First-principles data

| formula | space group | case | theory | remark | result |
|---|---|---|---|---|---|
| Hg24Zn7TcSe32 | I-42m, tetragonal | - | r2SCAN+rVV10 | - | density ρ 7.50 g/cm3; energy above the lowest-energy combination of other phases 62 meV/atom; cohesion energy 2.25 eV/atom; D(EF) 0.02 per eV per atom |
| Li4GaF7 | P-1, triclinic | - | HSE06 | - | calculated energy band gap 8.85 eV |
| Zr4MoZn3 | P4/mmm, tetragonal | face: (1 1 0) | r²SCAN | - | minimum surface energy among terminations of the (110) plane 1.77 J/m2; Φ_(110) (most stable termination) 4.08 eV |
| CeAuZn | Pnma, orthorhombic | - | r²SCAN | - | shear modulus μ 24 GPa; modulus of elasticity 65 GPa |
| LiTaO2 | P63/mmc, hexagonal | - | HSE06 | - | net magnetic moment μ 0.00 μB per atom |
| RbCrV2O7 | P2/c | - | r2SCAN+rVV10 | - | formation energy -2.57 eV/atom |
| B2 DyAl | - | - | r²SCAN | 4f moments left out | net magnetic moment μ 0.00 μB per atom |
| T2-phase Ta5GeB2 | - | - | r²SCAN | - | elongation of the equilibrium crystal shape 1; degree of flatness of the equilibrium particle shape 1.1; fraction of the Wulff shape covered by the predominant {hkl} family 33.4 %; mean surface energy of the equilibrium morphology 3.00 J/m2; energy of formation of a 5 nm nanocrystal -0.332 eV/atom; sphericity Ψ of the equilibrium particle shape 0.98 |
| HfTiCu | P4/nmm | (110) surface | the study of adsorption in HSE06 (starting from r2SCAN's structures) | - | HSE06-calculated nitrogen adsorption energy ΔE_N -3.60 eV |
| Ba2LuAuO4 | P4/mmm | (101) surface | r²SCAN | - | surface energy 0.80 J/m2 |
| Cu2CdSn3S8 | R-3m, rhombohedral | - | the study of doping limits (r2SCAN+rVV10, against HSE06's band edges) | - | n-type doping limit below the conduction band minimum -0.21 eV |
| ZrCu2Si2 | I4/mmm | - | RPBE | - | RPBE adsorption energy of H -0.06 eV; RPBE adsorption energy of N -0.72 eV; RPBE adsorption energy of H relative to that of N 0.66 eV |